| Crystal | Symmetry | Theory | Result |
|---|---|---|---|
| Ni3Ir | P63/mmc | r2SCAN | atomic volume 11.6 Å³ per atom |
| GaSn | Pmmn | r2SCAN | atomic volume 23.4 Å³ per atom |
| Hf5NbFe4 | P4/mmm | r2SCAN | density of states at the Fermi level with spin-orbit coupling 0.52 per eV per atom; cohesive energy with SOC 5.58 eV per atom |
| Tm(SeO3)F | P21/c | r2SCAN | shear modulus G 50.7 GPa; E 125 GPa; Poisson coefficient 0.23; theoretical density 6.74 g/cc; inverse volume compressibility 71.8 GPa; A^U 0.62 |
| Cs3Bi2Br6Cl3 | P-3m1 | r2SCAN+rVV10 | shear modulus G 9.0 GPa; E 23.0 GPa; Poisson coefficient 0.28; theoretical density 4.64 g/cc; inverse volume compressibility 17.4 GPa; A^U 0.01 |
| TaNb6Sn | Pm-3 | r2SCAN | tin 5p occupation number per atom 2.9; normalized first moment of the occupied Sn 5p projected density of states about EF -3.23 eV |
| CaYbInS4 | Pnma | HSE06 | calculated band-gap energy 2.20 eV |
| La2Ga2Se | R-3m | r2SCAN+rVV10 | imaginary dielectric function ε2 (interband only) at 3 eV 9.9; imaginary dielectric function ε2 (interband only) at 5 eV 10 |